DFT results

Task: estimate the r²SCAN result for Zr₅SbAs₂ (space group I4/mcm).
Answer: formation enthalpy -1.06 eV atom⁻¹

Q: What does r²SCAN give for V4C2SbS (space group P-6m2)?
A: The Sb 5p electron count per atom (filled states) is 3.5, the occupied Sb 5p band center relative to the Fermi level is -4.29 eV, the S 3p electron count per atom (filled states) is 4.6 and the occupied S 3p band center relative to the Fermi level is -5.67 eV.

Q: What does r²SCAN give for MgPdAgSn (space group F4̄3m)?
A: The atomic volume is 17.8 A^3/atom.

Task: estimate the r2SCAN+rVV10 result for Y₂InBi (space group Cmcm).
Answer: Drude plasma frequency 2.28 eV, Fermi-surface rms average of v_F 3.45 ×10⁵ m/s, bulk resistivity × electron mean free path 36.8 ×10⁻¹⁶ Ω m², minimum plasma frequency 1.47 eV, largest principal value of ω_p 2.77 eV and product of resistivity and electron mean free path along the most favourable axis 28.2 ×10⁻¹⁶ Ω m²

Task: estimate the HSE result for CrNbSe₄S (space group P2₁/m).
Answer: calculated E_gap 0.00 eV

Q: What does r2SCAN+rVV10 shifted to the HSE06 gap give for BaPb5S6 (space group C2/m)?
A: The zero-frequency electronic refractive index is 3.25, the high-frequency dielectric constant is 10.6, the refractive index at a wavelength of 589 nm is 4.03, the long-wavelength refractive-index anisotropy is 0.030, the Δn at 589 nm is 0.133 and the direct-transition absorption onset at α = 1 × 10⁴ cm⁻¹ is 1.81 eV.

Q: What does r2SCAN+rVV10 give for C₁₂H₁₂CoO₆ (space group P2₁/c)?
A: The hydrostatic pressure coefficient of the energy gap is -109 meV/GPa, the calculated dE_g/d ln V is 2.06 eV, the calculated derivative of the smallest direct gap with respect to ln V is 1.96 eV, the logarithmic volume derivative of the magnetic moment is -0.01 and the K is 18.8 GPa.

Task: estimate the r²SCAN result for YSc₂Au₄In (space group R3̄m).
Answer: Y 4d electron count per atom (filled states) 2.2, occupied Y 4d band center relative to the Fermi level -2.91 eV, Sc 3d electron count per atom (filled states) 1.9, occupied Sc 3d band center relative to the Fermi level -2.48 eV, Au 5d electron count per atom (filled states) 9.6 and occupied Au 5d band center relative to the Fermi level -5.23 eV

Q: What does r²SCAN give for Yb2Ni7 (space group R-3m)?
A: The g(E_F) is 1.67 per eV per atom.

Q: What does r²SCAN give for V6SnGe (space group Pm-3)?
A: The total DOS at the Fermi energy calculated with SOC is 1.30 per eV per atom.

Q: What does r²SCAN give for Sr₂Pt₄As₂P (space group I4̄m2)?
A: The minimum Pt–P interatomic distance is 2.35 angstrom, the minimum Pt–As interatomic distance is 2.47 angstrom and the minimum Sr–P interatomic distance is 3.17 angstrom.

Task: estimate the r2SCAN+rVV10 result for RbPb₂NpCl₈ (space group Pmmm).
Answer: atomic volume 28.7 A^3/atom